An interstitial tantalum atom in elemental silicon (Si) (charge state +2, 3 unpaired electrons) was studied in PBEsol, where its direction-independent on-site spring constant k of tantalum equals 15.7 eV/Å².